First-principles data

Within PET-OMat-S (machine-learned potential), Ni2Cu3La in Cmmm, No. 65 is found to have an incompressibility of 116 GPa. AsPNb2O8 in Pc was studied in SevenNet-0 (machine-learned potential), where its incompressibility equals 54 GPa. Within PET-OMAD-S (machine-learned potential), LaMg3 in Fm-3m, No. 225 is found to have an incompressibility of 35 GPa. Within PET-OMat-S (machine-learned potential), B6N3As2P in P31m, No. 157 is found to have an incompressibility of 187 GPa. Within GGA-PBE, CoNiGeSi in Pmm2 is found to have an incompressibility of 164 GPa. Within MACE-MPA-0 (machine-learned potential), Al3GaIn2P6 in P31m, No. 157 is found to have an incompressibility of 84 GPa. yttrium niobate in P2/c, No. 13 was studied in MACE-MPA-0 (machine-learned potential), where its incompressibility equals 143 GPa. Within MACE-MPA-0+D3(BJ) (machine-learned potential), LaSiGeTaO8 in I-4m2, No. 119 is found to have an incompressibility of 198 GPa.